Simulation summary

tetragonal Al1 Ga2 Ir3 (space group P4/mmm), +0.75% (001) biaxial strain | r2SCAN meta-GGA (remark: doubtful: the average over energy may be far from the value at the Fermi level itself, and can even change the other way) | density of states within about 0.2 eV of the Fermi level: 0.409 states/eV per atom
LaScZn2 (space group Fm-3m) | DFT (PBEsol) (remark: doubtful: the average over energy may be far from the value at the Fermi level itself, and can even change the other way) | density of states within about 0.2 eV of the Fermi level: 1.193 states/eV per atom
orthorhombic Al3 Ni2 (space group Immm), +1% (100) biaxial strain | DFT (PBEsol) | density of states within about 0.2 eV of the Fermi level: 0.434 states/eV per atom | energy relative to the unstrained cell: 2.006 meV/atom | mean in-plane stress, positive in tension: 2.317 GPa
YGa3Al2 (space group P-3m1) | LDA+SOC | density of states within about 0.2 eV of the Fermi level: 0.215 states/eV per atom
Au2CdPbS2Se2 (space group Fmm2) | vdW-DF3-opt1 | density of states within about 0.2 eV of the Fermi level: 0.414 states/eV per atom
hexagonal Ag3 Ti1 (space group P63/mmc), -2% (0001) biaxial strain | PBEsol+SOC | density of states within about 0.2 eV of the Fermi level: 1.077 states/eV per atom | largest spin moment on one atom: 0.592 μB | largest orbital moment on one atom, in size: 0.014 μB
rhombohedral Cu2 Ir2 Pd1 (space group R-3m) | r2SCAN+SOC | density of states within about 0.2 eV of the Fermi level: 0.740 states/eV per atom
Y2AsTe (space group R-3m), on the lattice of Sc2AsTe | optB88-vdW | density of states within about 0.2 eV of the Fermi level: 0.331 states/eV per atom | mean Fermi velocity: 6.939 10⁵ m/s
orthorhombic silver orthovanadate (space group Imm2) | DFT-LDA | density of states within about 0.2 eV of the Fermi level: 0.353 states/eV per atom
Ca2Co3Au (space group R-3m), -1% biaxial strain in the (10-10) plane | DFT (PBEsol) | density of states within about 0.2 eV of the Fermi level: 0.834 states/eV per atom | spin polarisation near the Fermi level: -53.91 % | largest spin moment on one atom: 1.386 μB | energy relative to the unstrained cell: 1.736 meV/atom | mean in-plane stress, positive in tension: -1.724 GPa
trigonal In7 Sn2 (space group P-31m), +1.6% (11-20) biaxial strain | DFT (PBEsol) | density of states within about 0.2 eV of the Fermi level: 0.449 states/eV per atom | energy relative to the unstrained cell: 2.988 meV/atom | mean in-plane stress, positive in tension: 1.274 GPa
cubic Laves phase NbCr2, +0.8% uniaxial strain parallel to [001] | DFT (PBEsol) | density of states within about 0.2 eV of the Fermi level: 1.161 states/eV per atom | energy relative to the unstrained cell: 0.446 meV/atom | uniaxial stress, positive in tension: 1.355 GPa